Simulation summary

ordered Mg0.5Zn1.5Pt3Si (space group #160) | DFT (LDA) (remark: doubtful: it includes the strain energy of another functional's geometry) | energy relative to the composition-weighted average of Mg2Pt3Si and Zn2Pt3Si in their R-3m forms: -6.505 meV atom⁻¹